{"formula": "C13H5F5O2", "sg": "P21, #4", "xc": "r2SCAN+rVV10 shifted to the HSE06 gap", "theoretical maximum power conversion efficiency of a 0.5 μm thick solar cell from direct absorption [%]": 4.7}
{"formula": "Fe4(PO4)3", "sg": "C2/c", "xc": "r2SCAN+U shifted to the HSE06 gap", "theoretical maximum power conversion efficiency of a 0.5 μm thick solar cell from direct absorption [%]": 8.0}
{"formula": "C28H34N4O4", "sg": "P-1, #2", "xc": "r2SCAN+rVV10 shifted to the HSE06 gap", "theoretical maximum power conversion efficiency of a 0.5 μm thick solar cell from direct absorption [%]": 0.9}
{"formula": "Tl2BaFe3F12", "sg": "C2/m, #12", "xc": "r2SCAN+U shifted to the HSE06 gap", "theoretical maximum power conversion efficiency of a 0.5 μm thick solar cell from direct absorption [%]": 7.3}
{"formula": "C17H16N2S", "sg": "P-1, #2", "xc": "r2SCAN+rVV10 shifted to the HSE06 gap", "theoretical maximum power conversion efficiency of a 0.5 μm thick solar cell from direct absorption [%]": 15.2}
{"formula": "C14H9BrO3S", "sg": "P21, #4", "xc": "r2SCAN+rVV10 shifted to the HSE06 gap", "theoretical maximum power conversion efficiency of a 0.5 μm thick solar cell from direct absorption [%]": 5.9}
{"formula": "K4Ru2OF10", "sg": "I4/mmm, #139", "xc": "r2SCAN shifted to the HSE06 gap", "theoretical maximum power conversion efficiency of a 0.5 μm thick solar cell from direct absorption [%]": 6.1}
{"formula": "NaAg2GeF8", "sg": "P2/m", "xc": "r2SCAN+rVV10 shifted to the HSE06 gap", "theoretical maximum power conversion efficiency of a 0.5 μm thick solar cell from direct absorption [%]": 15.8}
{"formula": "Li4V2OF7", "sg": "Cm, #8", "xc": "r2SCAN+U shifted to the HSE06 gap", "theoretical maximum power conversion efficiency of a 0.5 μm thick solar cell from direct absorption [%]": 7.3}
{"formula": "Rb2ClF6", "sg": "I4/mmm", "xc": "r2SCAN shifted to the HSE06 gap", "theoretical maximum power conversion efficiency of a 0.5 μm thick solar cell from direct absorption [%]": 9.2}
{"formula": "Na(NO3)2(O2)", "sg": "P-1, #2", "xc": "r2SCAN+rVV10 shifted to the HSE06 gap", "theoretical maximum power conversion efficiency of a 0.5 μm thick solar cell from direct absorption [%]": 14.6}
{"formula": "K2RhS2", "sg": "Immm, #71", "xc": "r2SCAN shifted to the HSE06 gap", "theoretical maximum power conversion efficiency of a 0.5 μm thick solar cell from direct absorption [%]": 30.4}
{"formula": "KAg2NpCl8", "sg": "P-1, #2", "xc": "r2SCAN+rVV10 shifted to the HSE06 gap", "theoretical maximum power conversion efficiency of a 0.5 μm thick solar cell from direct absorption [%]": 1.6}
{"formula": "C12H8Cl2N2", "sg": "P21/c, #14", "xc": "r2SCAN+rVV10 shifted to the HSE06 gap", "theoretical maximum power conversion efficiency of a 0.5 μm thick solar cell from direct absorption [%]": 1.9}
{"formula": "RbHgGa2I8", "sg": "P-3", "xc": "r2SCAN+rVV10 shifted to the HSE06 gap", "theoretical maximum power conversion efficiency of a 0.5 μm thick solar cell from direct absorption [%]": 5.8}